Simulation summary

compound; space group; system; theory; remark; result
adsorbate-free Mo(110) surface; -; ordered monolayer of the alcohol C10H5F17O (R-OH → RO* + ½ H2, R = 1H,1H,2H,2H-perfluorodecyl); BEEF-vdW on rev-vdW-DF2 geometries; "not checked against measurements; a small difference, which magnifies errors"; "reaction energy per added molecule (on going from 2.38 to 2.86 per nm², negative if favourable) -2.6 eV; reaction energy per added molecule (on going from 2.86 to 3.58 per nm², negative if favourable) -2.1 eV"
gaseous TeEt2; -; name: diethyltellurium; binary-encounter-Bethe (BEB) theory on Hartree-Fock orbitals with an ωB97M-V threshold; this method missed its lab check; peak total electron-impact ionization cross section 16.6 Å²
amorphous In-Ga-Zn oxide (In:Ga:Zn = 2:1:3); -; "Zn atom (bonded to 4 O; 2.99 Å from the defect) at an O vacancy with two H 3.6 and 3.9 Å away (charge +2; as one H on metal and a hydroxyl; the missing O was bonded to 1 In and 3 Zn; the metals nearest to the vacant site are Zn at 1.7 Å, Zn at 2.2 Å, Zn at 2.2 Å, In at 2.5 Å and Zn at 3.0 Å)"; DFT (r2SCAN); "such values missed their lab check; a learned potential made the glass; the sign means little, as η is near 1"; "quadrupole coupling C_Q of ⁶⁷Zn -17.9 MHz; field-gradient asymmetry η 0.90"
α-quartz SiO2; P3_221; N substitutional on O adjacent to interstitial Li, charge +1, spin 1/2, about C1 symmetry, nucleus: N with 2 Si at 1.72 to 1.73 Å and 1 Li at 2.00 Å, part of the defect and with the most spin; hybrid DFT (HSE06); -; net p spin on the atom (in its PAW sphere) 0.551 electrons
a-InGaZnO4 with 6.9 surface OH sites per nm²; -; "band of the Ga-O stretch of O bonded to Al, Ga and In (mixed with the Al-O stretch of O bonded to Al, Ga and In; skeletal bend at In bonded to five O; one mode per cell) at the reacting site after the step O-H* + AlMe3 → O-AlMe2* + CH4, 1.2 nm² cell"; DFT-PBEsol; "not checked against measurements; one small patch, and a learned potential made the glass; the product may have lower forms; rough, from few k-points"; infrared intensity (per cell, summed over both in-plane directions) 110 km/mol
bare Au(111); -; ordered monolayer of the amine C18H39N (R-NH2 → RNH2*, R = octadecyl), 3.92 molecules per nm², 2 per cell; BEEF-vdW on rev-vdW-DF2 geometries; "not checked against measurements; without the herringbone reconstruction"; work function of the uncoated surface 5.39 eV
Zn-Se hydrolysis TS in water, Zn(OH)(H2O)2-SeH cluster model of ZnSe; -; "3 further explicit waters, in pure water, hydrolysis; at this point: Zn-Se breaks"; ωB97M-V/SMD//B3LYP-D4; -; "Zn-Se Wiberg bond order (bond to the leaving group) 0.05; intrinsic atomic orbital charge on the central Zn 1.54 e; intrinsic atomic orbital charge on the leaving Se -0.89 e"
bare (111) surface of cubic bixbyite In2O3; -; etch step ClF3(g) → ClF2 (on 1 In and 1 O) + F (on 2 In) (ClF3 breaking its Cl-F bond), 1.78 nm² cell; r2SCAN+rVV10; charges from the smooth valence density; "Bader charge of the reacting In atom at the transition state 1.88 e; Bader charge of the reacting O atom at the transition state -0.94 e; Bader charge of the reacting Cl atom at the transition state 1.04 e; Bader charge of the reacting F atom at the transition state -0.59 e"
Ge-doped ZnO (P63mc, 2.08% of Zn sites substituted, 8.8×10²⁰ cm⁻³); -; periodic array of neutral dopants, at the undoped r2SCAN lattice, site symmetry 3m, no spin-orbit coupling; HSE06 on r2SCAN geometries; not checked against measurements; "shift of the valence band edge on doping (aligned at the host's cores) -0.034 eV; spectral weight kept by the valence band edge 90 %; share of the valence band edge on Ge 0.0 %; shift of the conduction band edge on doping (aligned at the host's cores) -0.310 eV; spectral weight kept by the conduction band edge 96 %; share of the conduction band edge on Ge 2.9 %"
cubic GaP; -; Pt substitutional on Ga, charge -2, spin 1/2, about Cs symmetry, nucleus: Pt with 4 P at 2.32 to 2.33 Å, part of the defect and with the most spin; DD-PBE0 on HSE06 geometries; -; net spin on the atom (in its Voronoi cell) 0.376 electrons
fluorosilicate glass (SiOF) with 7% F (modelled as Si36F8O68); -; reaction Si-O + HBr → Si-Br + H-O of one molecule with one Si-O bond, at one 1.62 Å bond picked as typical, with the attacked Si bonded to 4 O, and the leaving O to 2 Si at an angle of 150° to the bond, at the transition state; r2SCAN+rVV10; the glass is a bond-switching model; "distance from the attacked Si to the leaving O 2.20 Å; distance from the attacked Si to the molecule's Br 2.37 Å; distance from the molecule's Br to the transferred H 2.33 Å; distance from the leaving O to the transferred H 0.98 Å"
amorphous Ga-Zn oxide (Ga:Zn = 5:1); -; "Zn atom (neighbours O at 1.89, 1.95, 2.03 and 2.08 Å; nearest metal Ga at 2.99 Å; 3.84 Å from the defect) at interstitial H (charge +1; as a hydroxyl; nearest metals Ga at 2.3 Å, Zn at 2.3 Å, Ga at 2.7 Å, Ga at 3.0 Å and Ga at 3.6 Å)"; HSE06 ΔSCF on r2SCAN geometries; "not checked against measurements; a learned potential made the glass; without the cell's charged background, about 0.2 eV higher per unit of positive charge"; core-level Zn 2p binding-energy shift (relative to its element's mean in the defect-free film) -0.05 eV